Compound & Space group & System & Theory & Remark & Result \\
\hline
ordered Mg$_{0.4}$Zn$_{0.6}$S$_{0.2}$Se$_{0.8}$ & R3m & -1.6% isotropic strain within the (10$\bar{1}$0) plane & r²SCAN & without LO-TO splitting & top optical phonon 346 cm-1 \\
SnCd$_{3}$S$_{2}$Se$_{2}$ & R3m & - & GGA-PBEsol & - & density of states within about 0.2 eV of the Fermi level 0.122 states/eV per atom \\